ωB97M-V//ωB97X-D3(BJ) predicts that the gas-phase dissociation Zr(NH2)2(NMe2)2⁺ → Zr(NH2)(NMe2)2⁺ + NH2 (remark: not checked against measurements) has a dissociation energy at 0 K of 2.65 eV.
scalar-relativistic CCSD(T) gives the isolated neutral S–Xe diatomic system (lowest potential curve found, separated-atom asymptote set to zero) (remark: not checked against measurements) a V(r = 0.4 Å) of 2862.8 eV, a V(r = 0.45 Å) of 2085.1 eV, a V(r = 0.5 Å) of 1569.0 eV, a V(r = 0.6 Å) of 936.3 eV, a V(r = 0.7 Å) of 566.9 eV and a V(r = 0.8 Å) of 360.9 eV.